DFT results

Compound, Space group, Theory, Remark, Intrinsic carrier density at 300 K [per cm³], Intrinsic carrier density at 600 K [per cm³], Intrinsic carrier density at 900 K [per cm³]
platinum sesquisulfide (Pt2S3), No. 166, r²SCAN + SOC, "The undoped crystal's own electrons and holes change the coefficient by 10 μV/K or more up to 10²¹ per cm³ at 300 K, up to 10²¹ at 600 K and up to 10²¹ at 900 K, and the second set's often at heavier doping and lower temperature too. Those values hang on the overlap, and on giving electrons and holes the same relaxation time. r2SCAN can close a real gap. HSE06 gives these bands no gap", 4.7e+21, 4.7e+21, 4.7e+21